Crystal	Symmetry	Functional	Remark	Energy of mixing from SbPTe3 and BiPTe3 in the C2/m structure [meV/atom]
BiSbP2Te6	Cm	optB88-vdW	doubtful: it includes the strain energy of another functional's geometry	0.355